According to r2SCAN on HSE06 geometries, Al on Y's site in cubic Y2O3 (Ia-3) (charge +2, spin 1, on the Y site with 6 O at a mean 2.28 Å, about C2 symmetry, nucleus: Y with 6 O at 2.21 to 2.37 Å, 2.32 Å from the atom with the most spin, mean of 2 alike) (remark: the isotropic part lacks core polarization) has an isotropic ⁸⁹Y hyperfine coupling a of 2.93 MHz and an axial ⁸⁹Y hyperfine coupling b (A∥ = a + 2b) of -0.08 MHz.